| Compound | Space group | System | experimental value | Theory | Remark | Result |
|---|---|---|---|---|---|---|
| AlBAs2 | I212121 | - | - | HSE06@PBE | - | computed largest energy gap near the Fermi level 1.500 eV; computed energy separation between the highest filled and lowest empty states 1.500 eV |
| LaGaO3 | Imma | Ti substituting for La, 1 in 6 | undoped LaGaO3 (orthorhombic perovskite, Pnma): band gap 4.4 eV | r²SCAN0 | doubtful | computed largest energy gap near the Fermi level 4.317 eV |
| MoWSSe3 | P3m1 | - | - | vdW-DF | - | computed largest energy gap near the Fermi level 0.758 eV; computed energy separation between the highest filled and lowest empty states 0.758 eV |
| GeSi11 | Pmm2 | Mg-for-Si substitution (MgSi) (site 2 of 7), 1/22 substitution | - | HSE06 | - | computed largest energy gap near the Fermi level 0.818 eV; computed energy separation between the highest filled and lowest empty states 0.818 eV |
| ZrHfBa2O6 | P4/mmm | - | - | RPBE | - | computed largest energy gap near the Fermi level 3.267 eV; computed energy separation between the highest filled and lowest empty states 3.267 eV |
| 1T-PtS2 | P-3m1 | Te substituting for S, 1 in 18 | undoped PtS2 (P-3m1): band gap 0.95 eV | HSE06@PBE | - | computed largest energy gap near the Fermi level 0.474 eV; computed energy separation between the highest filled and lowest empty states 0.474 eV |
| K3B2Ta3O12 | P-62m | - | band gap 4.0 eV (powder, polymerisable complex gel synthesis) | LDA+U | - | computed largest energy gap near the Fermi level 2.539 eV; computed energy separation between the highest filled and lowest empty states 2.539 eV |
| TiSiC2 | P63mc | neutral C-on-Si antisite, 32-atom cell | - | PBEsol | - | computed largest energy gap near the Fermi level 0.699 eV; computed energy separation between the highest filled and lowest empty states 0.699 eV |
| CdS | I-4m2 | neutral Li interstitial defect (Li_i), 32-atom simulation cell, -0.5% equibiaxial strain parallel to (001) | undoped CdS (P63mc): band gap 2.42 eV (bulk) | PBE+D3(BJ) | - | computed largest energy gap near the Fermi level 0.992 eV; computed energy separation between the highest filled and lowest empty states 0.000 eV |
| WO3 | Pm-3m | - | WO3 (phase not stated): band gap 2.8 eV (indirect, approximate) | PBE | - | computed largest energy gap near the Fermi level 0.587 eV; computed energy separation between the highest filled and lowest empty states 0.587 eV |
| SnSi5C6 | R3 | B-for-C substitution (BC) (site 4 of 4), 1/12 substitution | - | MS2 | - | computed largest energy gap near the Fermi level 2.382 eV; computed energy separation between the highest filled and lowest empty states 0.000 eV |
| W3MoSe5Te3 | P3m1 | - | - | PBE0@PBE | - | computed largest energy gap near the Fermi level 1.444 eV; computed energy separation between the highest filled and lowest empty states 1.444 eV |